formula, system, functional, remark, A_iso(¹³C) [MHz], dipolar ¹³C hyperfine coupling constant T (A∥ = a_iso + 2T) [MHz], integrated spin magnetization in the atom's Voronoi volume [electrons]
4H-carborundum, "Co_Si center, 4H polytype, charge 0, spin 1/2, on the hexagonal site of Si, about Cs symmetry, nucleus: C with 3 Si at 1.85 Å and 1 Co at 1.96 Å, 1.96 Å from the atom with the most spin", PBEsol on HSE06 geometries, may be spin-contaminated, 36.2, 12.7, 0.134